First-principles data

crystal & case & theory & remark & result \\
\hline
α-cristobalite SiO2(101) with 4.9 single silanols per nm² & reaction O-H* + Mo(PhEt)2 → O-Mo(PhEt)(PhEt·H)* (Mo(PhEt)2 = bis(ethylbenzene)molybdenum), 1.63 nm² cell, gas at 10 Pa & transition-state theory on rev-vdW-DF2//r2SCAN+rVV10 & this method missed its lab check on sticking probabilities; a lower path may exist; the product can fall back, so it assumes a further step that takes 1 s & log10 of the site-normalised net rate (s⁻¹) at 150 °C, parallel reactions not considered -10.9; log10 of the site-normalised net rate (s⁻¹) at 250 °C, parallel reactions not considered -11.8; log10 of the site-normalised net rate (s⁻¹) at 350 °C, parallel reactions not considered -12.4; log10 of the site-normalised net rate (s⁻¹) at 450 °C, parallel reactions not considered -12.8 \\
clean (100)-oriented TiN surface & reaction [C6H6N]* + Ru(acac)2(CO)2 → [C6H6N]Ru(acac)2(CO)* + CO (Ru(acac)2(CO)2 = bis(acetylacetonato)dicarbonylruthenium) at a full inhibitor layer of aniline (bound by aniline → C6H6N* + ½ H2; 4.5 per nm²), less one molecule per cell,, A = 1.78 nm², P = 10 Pa & transition-state theory on optB88-vdW//r2SCAN+rVV10 & not checked against measurements; with estimated vibrations & log10 of the site-normalised net rate (s⁻¹) at 150 °C, parallel reactions not considered -23.7; log10 of the site-normalised net rate (s⁻¹) at 250 °C, parallel reactions not considered -20.2; log10 of the site-normalised net rate (s⁻¹) at 350 °C, parallel reactions not considered -17.8 \\
a-Si3N4 with 4.3 NH2/nm² and 4.3 NH/nm² & reaction [C8H18O3P]* + Mo(CO)6 → [C8H18O3P]Mo(CO)5* + CO at a full inhibitor layer of octylphosphonic acid (bound by OctPO3H2 + NH2* → PC8H18O3* + NH3; 4.3 per nm²), less one molecule per cell,, A = 1.16 nm², P = 10 Pa & transition-state theory on ωB97M-V//r2SCAN+rVV10 & not checked against measurements; its edge-sharing tetrahedra may be unusually reactive; one patch of a glass that a learned potential made; the reference layer relaxed to a lower form; the slab has a lower form; with estimated vibrations & log10 of the site-normalised net rate (s⁻¹) at 150 °C, parallel reactions not considered -15.7; log10 of the site-normalised net rate (s⁻¹) at 250 °C, parallel reactions not considered -12.8; log10 of the site-normalised net rate (s⁻¹) at 350 °C, parallel reactions not considered -10.7 \\
amorphous HfO2 with 6.7 OH per nm² & reaction HfCl4 → HfCl3* + Cl* at a full inhibitor layer of butyl(dimethylamino)dimethylsilane (bound by SiMe2(nBu)(NMe2) + H* → SiC6H15* + C2H7N; 2.5 per nm²), less one molecule per cell,, 1.19 nm² cell, gas at 10 Pa & transition-state theory on optB88-vdW//r2SCAN+rVV10 & not checked against measurements; an unconfirmed saddle; one patch of a glass that a learned potential made; the product can fall back, so it assumes a further step that takes 1 s; with estimated vibrations & log10 of the site-normalised net rate (s⁻¹) at 150 °C, parallel reactions not considered -7.4; log10 of the site-normalised net rate (s⁻¹) at 250 °C, parallel reactions not considered -5.9; log10 of the site-normalised net rate (s⁻¹) at 350 °C, parallel reactions not considered -5.5 \\
clean (110) facet of W & reaction Ru(EtCp)2 → C14H17Ru* + H* (by C-H scission; Ru(EtCp)2 = bis(ethylcyclopentadienyl)ruthenium) at a full inhibitor layer of butanethiol (bound by BuSH → C4H9S* + ½ H2; 6.1 per nm²), A = 1.48 nm², P = 10 Pa & transition-state theory on rev-vdW-DF2//r2SCAN+rVV10 & not checked against measurements; from a constrained structure, not a true saddle; the final products' energy is unknown; with estimated vibrations & log10 of the site-normalised net rate (s⁻¹) at 150 °C, parallel reactions not considered -67.8; log10 of the site-normalised net rate (s⁻¹) at 250 °C, parallel reactions not considered -55.2; log10 of the site-normalised net rate (s⁻¹) at 350 °C, parallel reactions not considered -46.6 \\
clean (110) facet of Mo & reaction [C2H5O]* + Ru(tmm)(CO)3 → [C2H5O]Ru(tmm)(CO)2* + CO (Ru(tmm)(CO)3 = tricarbonyl(trimethylenemethane)ruthenium) at a full inhibitor layer of ethanol (bound by EtOH → C2H5O* + ½ H2; 5.9 per nm²), less one molecule per cell,, A = 1.54 nm², P = 10 Pa & transition-state theory on rev-vdW-DF2//r2SCAN+rVV10 & not checked against measurements; a lower path may exist; from a constrained structure, not a true saddle; the reference layer relaxed to a lower form; the top may be a constrained point on the way into the layer; with estimated vibrations & log10 of the site-normalised net rate (s⁻¹) at 150 °C, parallel reactions not considered -8.7; log10 of the site-normalised net rate (s⁻¹) at 250 °C, parallel reactions not considered -7.5; log10 of the site-normalised net rate (s⁻¹) at 350 °C, parallel reactions not considered -6.7 \\
Si0.5Ge0.5(100) with OH on each dimer's Si and H on its Ge, on alternate sides of the row & reaction O-[C3H9Si]* + MoCl5 → O-MoCl4* + [C3H9Si]Cl at a full inhibitor layer of (dimethylamino)trimethylsilane (bound by SiMe3(NMe2) + H* → SiC3H9* + C2H7N; 3.3 per nm²), less one molecule per cell,, A = 1.22 nm², P = 10 Pa & transition-state theory on HSE06-D3(BJ)//r2SCAN+rVV10 & not checked against measurements; an electron may have moved between the precursor and the surface; its electronic state is in doubt; one random arrangement of the alloy; with estimated vibrations & log10 of the site-normalised net rate (s⁻¹) at 250 °C, parallel reactions not considered -12.6; log10 of the site-normalised net rate (s⁻¹) at 400 °C, parallel reactions not considered -10.0; log10 of the site-normalised net rate (s⁻¹) at 550 °C, parallel reactions not considered -8.3 \\
bare Ru(0001) & reaction C8H17S* + H2O → OctSH + OH* at a full inhibitor layer of 1-octanethiol (bound by OctSH → C8H17S* + ½ H2; 5.7 per nm²), 1.57 nm² cell, gas at 10 Pa & transition-state theory on rev-vdW-DF2//r2SCAN+rVV10 & r2SCAN+rVV10 missed its lab check on layers' densities and losses; the loss may only thin the layer & log10 of the site-normalised net rate (s⁻¹) at 150 °C, parallel reactions not considered -21.3; log10 of the site-normalised net rate (s⁻¹) at 250 °C, parallel reactions not considered -15.6; log10 of the site-normalised net rate (s⁻¹) at 350 °C, parallel reactions not considered -12.2; log10 of the site-normalised net rate (s⁻¹) at 450 °C, parallel reactions not considered -10.2 \\
a-MoO3 surface (4.1 OH nm⁻²) representing the native oxide of molybdenum & reaction Ru(EtCp)2 → C14H17Ru* + H* (by C-H scission; Ru(EtCp)2 = bis(ethylcyclopentadienyl)ruthenium) at a full inhibitor layer of bis(dimethylamino)dimethylsilane (bound by SiMe2(NMe2)2 + H* → SiC4H12N* + C2H7N; 2.0 per nm²), A = 1.46 nm², P = 10 Pa & transition-state theory on optB88-vdW//r2SCAN+rVV10 & not checked against measurements; a structure isn't fully relaxed; from a constrained structure, not a true saddle; its electronic state is in doubt; one patch of a glass that a learned potential made; the product can fall back, so it assumes a further step that takes 1 s; with estimated vibrations & log10 of the site-normalised net rate (s⁻¹) at 150 °C, parallel reactions not considered -11.2; log10 of the site-normalised net rate (s⁻¹) at 250 °C, parallel reactions not considered -9.9; log10 of the site-normalised net rate (s⁻¹) at 350 °C, parallel reactions not considered -10.5 \\
clean (111) facet of Cu & reaction Hf(OiPr)4 → C12H27HfO4* + H* (by C-H scission; Hf(OiPr)4 = tetraisopropoxohafnium), A = 1.48 nm², P = 10 Pa & transition-state theory on optB88-vdW//r2SCAN+rVV10 & r2SCAN+rVV10 missed its lab check on sticking probabilities; assumes that the H is carried off & log10 of the site-normalised net rate (s⁻¹) at 150 °C, parallel reactions not considered 2.2; log10 of the site-normalised net rate (s⁻¹) at 250 °C, parallel reactions not considered 3.7; log10 of the site-normalised net rate (s⁻¹) at 350 °C, parallel reactions not considered 3.2; log10 of the site-normalised net rate (s⁻¹) at 450 °C, parallel reactions not considered 2.3 \\